Within SOGGA11, a Mg-on-Ru substitution (Mg(Ru)) in Al6Ru [Cmcm, No. 63] (1 of 4 replaced) (remark: doubtful: it includes the strain energy of another functional's geometry) is found to have a substitutional energy of 3.94 eV.

Within PBEsol, the (110) surface of ZnBa [Pm-3m, No. 221] (22.6 Å thick film) is found to have a WF of 2.56 eV.